First-principles data

When the gas-phase dissociation SiH2(NCMe)⁻ (in loosely held pieces) → SiH(NCMe) + H⁻ (NCMe: acetonitrile) is calculated with ωB97M-V//ωB97X-D3(BJ) (remark: not checked against measurements), the dissociation energy at 0 K is 3.01 eV.

When subsurface interstitial B under the Si-terminated C54-TiSi2(111) surface (axes a < b < c, 1.5 B atoms/nm², most stable site 2.15 to 4.3 Å deep) is calculated with rev-vdW-DF2 (remark: this method missed its lab check on pure metals; the clean surface is partly reconstructed), the boron absorption energy (gas reference: BH<sub>3</sub> minus 3/2 H<sub>2</sub>, negative for exothermic uptake) is -0.22 eV and the energy difference ΔE with respect to B at the surface adsorption site is 0.51 eV.

We ran RPBE//rev-vdW-DF2 on the dissociation of adsorbed RuH(PF<sub>3</sub>) into adsorbed Ru(PF<sub>3</sub>) and adsorbed H on the Ru/Si-terminated (110) surface of CsCl-type RuSi and found that its intrinsic activation energy of the surface step, from the adsorbed reactant is 0.63 eV.

We ran transition-state theory on r2SCAN+rVV10 on 2,2,6,6-tetramethyl-3,5-heptanedione (enol) adsorbed on clean W(110) (lateral cell area 1.48 nm², under 10 Pa of gas) and found that its log10 of the equilibrium site occupancy (fraction of sites) by the intact molecule at 250 °C, neglecting reactions is 0.0.